Calculated properties

(100) cubic hafnium(IV) nitride surface (I-43d), alternative termination
functional: r²SCAN
remark: may be polar
surface energy: 2.4 J/m2

Fe4NiAgF15 (P21/m)
functional: r²SCAN+U
density: 4.05 g/cm³

Cr8InCd3AsSe3S12 (Pm), transition: Curie
functional: HSE06 fit to orders
mean-field Curie temperature by the fit to orders in HSE06: 286 K
Curie-Weiss temperature by the fit to orders in HSE06: 267 K
magnon bandwidth by the fit to orders in HSE06: 86 meV
spin-wave stiffness by the fit to orders in HSE06: 62 meV Å²

CoFeTi2Si (Cm)
functional: r²SCAN
largest atomic moment: 2.35 μB
magnetisation: 0.30 T
size of the spin polarisation at Fermi level: 6 %

Hf2NiSrO6 (Cmcm)
functional: r²SCAN+U
magnetic moment: 0.0 μB/atom

NbTi2NiN5 (C2/m)
functional: r²SCAN
largest atomic moment: 1.44 μB
magnetisation: 0.00 T
size of the spin polarisation at Fermi level: 0.00 %
lead of parallel spins over the best other order: -14.3 meV per magnetic atom

Cu3O4 (P21/c)
functional: r²SCAN
remark: the magnetic order is undecided
magnetic moment: 0.1 μB/atom

wurtzite MgSe (P63mc)
functional: a fit to the RPA's screening (on r²SCAN's bands)
inverse range of the screening: 1.14 Å⁻¹

Mg4SrO5 (Cmc21)
functional: r²SCAN
formation energy: -2.9 eV/atom

Al2Mn3MoGe2 (P-4m2)
functional: r²SCAN
density: 6.73 g/cm³
energy above competing phases: 119 meV/atom
cohesive energy: 3.92 eV/atom
states at Fermi level: 0.41 per eV per atom

MnMoN (P4/nmm), double counting: following, bands: pbesol, kelvin: 600
functional: PBEsol+DMFT at 600 K, paramagnetic
paramagnet's gap by DMFT: 0.0 eV
lasting local moment by DMFT: 2.15 μB
instantaneous local moment by DMFT: 2.81 μB

NbTe2 (P63/mmc)
functional: r²SCAN+rVV10
bulk modulus: 34 GPa